Computed values

Q: What does r2SCAN molecular dynamics give for one impact of a neutral 4 eV Xe atom on bare Pt(111) (incident at 45° from the normal, on a line that passes 1.53 Å from Pt at the top and 1.54 Å from Pt at the top, slab at 0 K) (remark: one trajectory, not a mean)?
A: The greatest depth of the Xe (below the host's highest atom, negative above it) is -2.04 Å, the closest approach of the projectile to any Pt atom is 2.32 Å and the greatest recoil energy of any of the slab's Pt atoms is 0.58 eV.